transition-state theory on ωB97M-V//r²SCAN+rVV10 run on dried amorphous SiO2, with strained, exposed Si and 1.4 free OH per nm², reaction Ge2H6 → GeH3* + GeH3* (opening one of the surface's Si-O bonds), 1.45 nm² cell, gas at 10 Pa (remark: r2SCAN+rVV10 missed its lab check on sticking probabilities; one patch of a glass that a learned potential made; the slab has a lower form; with estimated vibrations) finished: log10 of the rate constant of the reaction from the adsorbed state in s⁻¹ (250 °C) = -2.5
transition-state theory on rev-vdW-DF2//r²SCAN+rVV10 run on amorphous Al2O3 with 7.2 OH per nm², reaction MoO2Br2 → MoO2Br* + Br*, 1.11 nm² cell, gas at 10 Pa (remark: this method missed its lab check on sticking probabilities; includes a surface proton's move; one patch of a glass that a learned potential made; other bonds change too; the slab has a lower form; with estimated vibrations) finished: log10 of the rate constant of the reaction from the adsorbed state in s⁻¹ (250 °C) = 1.8
transition-state theory on ωB97M-V//r²SCAN+rVV10 run on amorphous HfO2 with 6.7 OH/nm², reaction O-H* + Ru(tmm)(CO)3 → O-Ru(CO)3(tmm·H)* (Ru(tmm)(CO)3 = tricarbonyl(trimethylenemethane)ruthenium) at a full inhibitor layer of aniline (bound by aniline + OH* → C6H6N* + H2O; 4.2 per nm²), at a gas pressure of 10 Pa, in a 1.19 nm² simulation cell (remark: not checked against measurements; from a constrained structure, not a true saddle; one patch of a glass that a learned potential made; with estimated vibrations) finished: log10 of the rate constant of the reaction from the adsorbed state in s⁻¹ (250 °C) = -33.7
transition-state theory on ωB97M-V//r²SCAN+rVV10 run on a-Si3N4 with 4.3 NH2/nm² and 4.3 NH/nm², reaction Ru(dmbd)(CO)3 → Ru(dmbd)(CO)2* + CO (Ru(dmbd)(CO)3 = tricarbonyl(2,3-dimethylbutadiene)ruthenium) at a full inhibitor layer of acetic acid (bound by AcOH + NH2* → C2H3O2* + NH3; 4.3 per nm²), at a gas pressure of 10 Pa, in a 1.16 nm² simulation cell (remark: not checked against measurements; a spectator ligand has slipped on or left its metal; its edge-sharing tetrahedra may be unusually reactive; one patch of a glass that a learned potential made; the slab has a lower form; with estimated vibrations) finished: log10 of the rate constant of the reaction from the adsorbed state in s⁻¹ (250 °C) = -10.4